compound	space group	theory	E_mix (ref. Pb3ZnSTe3 and Pb3ZnSSe3, both Amm2) [meV per atom]
monoclinic Pb3ZnSTe2Se	Pm, No. 6	r2SCAN+rVV10+SOC	11.76